First-principles data

Within r2SCAN, BaMgIr [P4/nmm] is found to have an interband part of Im ε(ω) at a photon energy of 0.5 eV of 19, an interband part of Im ε(ω) at a photon energy of 0.75 eV of 5.4, an interband part of Im ε(ω) at a photon energy of 1 eV of 9.1, an interband part of Im ε(ω) at a photon energy of 1.25 eV of 17, an interband part of Im ε(ω) at a photon energy of 1.5 eV of 20 and an interband part of Im ε(ω) at a photon energy of 2 eV of 20.

Within r2SCAN, ZrWGe [#62] is found to have an interband part of Im ε(ω) at a photon energy of 0.5 eV of 67, an interband part of Im ε(ω) at a photon energy of 0.75 eV of 44, an interband part of Im ε(ω) at a photon energy of 1 eV of 35, an interband part of Im ε(ω) at a photon energy of 1.25 eV of 26, an interband part of Im ε(ω) at a photon energy of 1.5 eV of 21 and an interband part of Im ε(ω) at a photon energy of 2 eV of 20.

MgZrMo [#129] was studied in r2SCAN, where its interband part of Im ε(ω) at a photon energy of 3 eV equals 19 and its interband part of Im ε(ω) at a photon energy of 5 eV equals 7.9.

Mg2IrPd [#123] was studied in r2SCAN, where its interband part of Im ε(ω) at a photon energy of 3 eV equals 9.6 and its interband part of Im ε(ω) at a photon energy of 5 eV equals 5.6.

Ni7GeSb2P2 [I4/mmm] was studied in r2SCAN, where its interband part of Im ε(ω) at a photon energy of 3 eV equals 10 and its interband part of Im ε(ω) at a photon energy of 5 eV equals 7.5.

HfZrBi [Pnma] was studied in r2SCAN, where its interband part of Im ε(ω) at a photon energy of 0.5 eV equals 55, its interband part of Im ε(ω) at a photon energy of 0.75 eV equals 42, its interband part of Im ε(ω) at a photon energy of 1 eV equals 27, its interband part of Im ε(ω) at a photon energy of 1.25 eV equals 24, its interband part of Im ε(ω) at a photon energy of 1.5 eV equals 22 and its interband part of Im ε(ω) at a photon energy of 2 eV equals 20.

Within r2SCAN, Ca3Zn2In4 [#12] is found to have an interband part of Im ε(ω) at a photon energy of 0.5 eV of 26, an interband part of Im ε(ω) at a photon energy of 0.75 eV of 15, an interband part of Im ε(ω) at a photon energy of 1 eV of 35, an interband part of Im ε(ω) at a photon energy of 1.25 eV of 30, an interband part of Im ε(ω) at a photon energy of 1.5 eV of 36 and an interband part of Im ε(ω) at a photon energy of 2 eV of 24.

Within r2SCAN+rVV10, Ta2NiSe4S2 [#12] is found to have an interband part of Im ε(ω) at a photon energy of 0.5 eV of 8.8, an interband part of Im ε(ω) at a photon energy of 0.75 eV of 7.1, an interband part of Im ε(ω) at a photon energy of 1 eV of 3.8, an interband part of Im ε(ω) at a photon energy of 1.25 eV of 6.1, an interband part of Im ε(ω) at a photon energy of 1.5 eV of 5.9 and an interband part of Im ε(ω) at a photon energy of 2 eV of 8.7.